Simulation summary

An O atom (bonded to 3 Zn; 3.44 Å from the defect) at interstitial H (charge -1; as a hydroxyl; nearest metals Zn at 2.4 Å, Ga at 2.6 Å, Zn at 2.6 Å, Ga at 2.6 Å and Zn at 3.0 Å) in amorphous Ga-Zn oxide (Ga:Zn = 1:2) was studied in HSE06 on r2SCAN geometries (remark: such values missed their lab check; a learned potential made the glass; metals trap two of the electrons, and in HSE06 such forms are almost never as stable as charge +1), where its quadrupole coupling C_Q of ¹⁷O equals 5.01 MHz.
Within HSE06 on r2SCAN geometries, an O atom (bonded to 3 Ga; 3.59 Å from the defect) at an O vacancy holding one H (charge +1; as H on metal; the missing O was bonded to 3 Ga; nearest metals Ga at 1.7 Å, Ga at 2.1 Å, Ga at 2.3 Å, Ga at 3.3 Å and Ga at 3.3 Å) in amorphous Ga2O3 (remark: such values missed their lab check; a learned potential made the glass) is found to have a quadrupole coupling C_Q of ¹⁷O of 5.92 MHz.
An O atom (bonded to 3 Ga; 2.51 Å from the defect) at an O vacancy with one H 3.6 Å away (charge -1; as H on metal; the missing O was bonded to 1 In and 2 Ga; the metals nearest to the vacant site are In at 1.5 Å, Ga at 1.7 Å, In at 2.5 Å, Ga at 3.0 Å and Ga at 3.3 Å) in amorphous InGaO_x (In/Ga = 1/2) was studied in r2SCAN (remark: such values missed their lab check; a learned potential made the glass; metals trap two of the electrons, and in HSE06 such forms are almost never as stable as charge +1), where its quadrupole coupling C_Q of ¹⁷O equals 4.84 MHz and its field-gradient asymmetry η equals 0.28.
An O atom (bonded to 3 In and 1 Zn at 2.06 to 2.18 Å) in amorphous multicomponent oxide with In, Ga and Zn cations in a mole ratio of 2:1:2 (pristine structure from quench run 5) was studied in LAK on r2SCAN geometries (remark: such values missed their lab check; a learned potential made the glass), where its quadrupole coupling C_Q of ¹⁷O equals -1.84 MHz.
An O atom (bonded to 3 In; 3.17 Å from the defect) at an O vacancy with one H 2.7 Å away (charge -1; as H on metal; the missing O was bonded to 2 In and 1 Zn; the metals nearest to the vacant site are Zn at 1.7 Å, In at 1.7 Å, In at 2.3 Å, Zn at 3.2 Å and In at 3.3 Å) in low-density amorphous structure of InGaZnO4 at 5.53 grams per cubic centimetre was studied in r2SCAN (remark: such values missed their lab check; a learned potential made the glass; metals trap two of the electrons, and in HSE06 such forms are almost never as stable as charge +1), where its quadrupole coupling C_Q of ¹⁷O equals 3.91 MHz and its field-gradient asymmetry η equals 0.79.
Within LAK on r2SCAN geometries, an O atom (bonded to 2 In and 2 Zn; 2.84 Å from the defect) at interstitial H (charge +1; as a hydroxyl; nearest metals In at 2.5 Å, Zn at 2.6 Å, In at 2.6 Å, Zn at 2.7 Å and Zn at 2.8 Å) in amorphous multicomponent oxide with In, Ga and Zn cations in a mole ratio of 2:1:3 (remark: such values missed their lab check; a learned potential made the glass) is found to have a quadrupole coupling C_Q of ¹⁷O of -3.40 MHz.
An O atom (bonded to 1 Ga and 3 Zn; 3.85 Å from the defect) at an O vacancy with one H 2.2 Å away (charge -1; as H on metal; the missing O was bonded to 1 Ga and 3 Zn; the metals nearest to the vacant site are Ga at 1.5 Å, Zn at 1.7 Å, Zn at 1.8 Å, Zn at 2.0 Å and Ga at 3.3 Å) in amorphous GaZnO_x (Ga/Zn = 1/1) was studied in LAK on r2SCAN geometries (remark: such values missed their lab check; a learned potential made the glass; metals trap two of the electrons), where its quadrupole coupling C_Q of ¹⁷O equals -3.05 MHz.
An O atom (bonded to 2 In and 1 Ga; 3.17 Å from the defect) at an O vacancy holding one H (charge -1; as H on metal; the missing O was bonded to 1 In and 2 Ga; nearest metals Ga at 1.7 Å, Ga at 1.9 Å, In at 1.9 Å, In at 3.2 Å and In at 3.3 Å) in amorphous InGaO_x (In/Ga = 2/1) was studied in r2SCAN (remark: such values missed their lab check; a learned potential made the glass; it may ionize in a larger cell; metals trap two of the electrons, and in HSE06 such forms are almost never as stable as charge +1; the sign means little, as η is near 1), where its quadrupole coupling C_Q of ¹⁷O equals 4.51 MHz and its field-gradient asymmetry η equals 0.99.